Simulation summary

r²SCAN+rVV10 predicts that CsRbCd₂Sb₂ in P4mm, tetragonal has a states at Fermi level with spin-orbit coupling of 0.08 per eV per atom.
DFT-r2SCAN gives Y2Rh12P7 in P-3 a resistivity times mean free path along worst axis of 34.1 ×10⁻¹⁶ Ω m².
DFT-r2SCAN gives TmAc₂ScS₆ in P2₁/c, monoclinic an electron density of states mass of 1.2 m_e, an effective density of conduction states at 300 K of 3.3e+19 per cm³, a distance to the next conduction band of 0.05 eV, a hole mass of 0.65 m_e, a hole density of states mass of 0.75 m_e and an effective density of valence states at 300 K of 1.6e+19 per cm³.
r²SCAN+U predicts that CrSnAsO₆ in P4₂nm, tetragonal has a mean Bader charge (Cr) of 1.93 e, a mean Bader charge (Sn) of 2.64 e, a mean Bader charge (As) of 2.91 e and a mean Bader charge (O) of -1.25 e.